Calculated properties

* ZnTe, C dopant on a Te site: HSE distance from the C atom to its nearest neighbour, Zn (charge 0) 1.99 Å, displacement of the C atom from the lattice site (charge 0) 0.62 Å, distance from the C atom to its nearest neighbour, Zn (charge -1) 1.97 Å, displacement of the C atom from the lattice site (charge -1) 0.01 Å